We ran DFT (PBEsol) on Mg6Pd8ZnCd in Cmmm and found that its volume is 15.4 Å³ per atom. When KAsTi2O6 in No. 38 (at 6 GPa) is calculated with DFT (PBEsol) (remark: doubtful), the mean electron effective mass is 0.98 electron masses.